Within HISS, an O vacancy with added N near the interface of amorphous HfO2 on amorphous In2O3 (0.0 Å into the amorphous HfO2 from interface 1) (remark: one site in one model; the defect moves or rebonds away from this site; includes a wider rearrangement of the stack; the same calculation in HSE06 missed its lab check) is found to have a defect level (+4/+3) above EV of a-In2O3 of 2.17 eV.